DFT results

Within optB88-vdW, a neutral La vacancy (5-fold site) in La3Pt2 in R-3 (30-atom cell, La-rich) (remark: doubtful: it includes the strain energy of another functional's geometry) is found to have an energy of formation of 0.85 eV.
The (110) surface of TaPd in P4/mmm (11.8 Å film) was studied in WC, where its near-Fermi-level density of states (DOS, window half-width ≈ 0.2 eV) equals 0.903 states/eV per atom.
Al$_3$Ga$_2$RuSc$_3$ in #189 was studied in PBEsol, where its c$_{33}$ equals 183.0 GPa, its c$_{44}$ equals 86.57 GPa, its ν (Hill average) equals 0.237, its aggregate compressional wave velocity V$_P$ equals 6.349 km s⁻¹, its S-wave velocity of the polycrystalline material equals 3.727 km s⁻¹ and its Debye temperature Θ$_D$ from the average sound velocity equals 475.8 K.
The (110) surface of MnCrVTi in #216 (8.2-Å-thick slab) was studied in r2SCAN+rVV10 (remark: doubtful: it includes the strain energy of another functional's geometry), where its surface energy γ equals 3.14 J/m^2.